First-principles data

With GGA-PBEsol, we obtain for polar orthorhombic (Pca21) ZrO2 with Ba on 3.12% of the cation sites and compensating vacancies on 1.56% of the O sites ((001) film at +3% biaxial strain, one quasi-random Zr31BaO63 cell, single domain, axis 1 the long one and 3 along the polarization as counted from fluorite) (remark: not checked against measurements) a piezoelectric coefficient e33 of -2.53 C/m², a piezoelectric coefficient e31 of -4.10 C/m², a piezoelectric coefficient e32 of -2.82 C/m², a piezoelectric coefficient e15 of -0.84 C/m² and a piezoelectric coefficient e24 of 0.31 C/m².
With rev-vdW-DF2, we obtain for HfF4 on 1 ML fcc-site H preadsorbed on Ru(0001) (undissociated, 0.99 molecules/nm²) (remark: not checked against measurements) an E_ad (negative values indicate attraction to the surface) of -0.28 eV.